First-principles data

compound & space group & system & functional & result \\
\hline
In$_3$Zn$_8$La$_3$ & C2/m & - & DFT (r2SCAN) & mean density of states in a window of roughly ±0.4 eV centred on E$_F$ 0.479 states/eV per atom \\
Al$_3$InAs$_2$Sb$_2$ & P3m1 & - & DFT (LDA) & calculated band gap E$_g$ 0.00 eV \\
Pb$_3$NiY$_5$ & P6$_3$/mcm & silver dopant on a nickel site, site fraction 1/4 & r²SCAN+rVV10 & energy of substitution 0.18 eV \\
orthorhombic TaLaO$_4$ & - & indium dopant on a tantalum site, site fraction 1/4 & hybrid DFT (HSE06) & calculated largest E$_g$ near the Fermi energy 2.412 eV; calculated occupied-unoccupied gap 2.064 eV; total spin moment m$_s$ of the cell 2 μ_B; largest single-site spin moment (m$_{max}$) 0.830 μ_B \\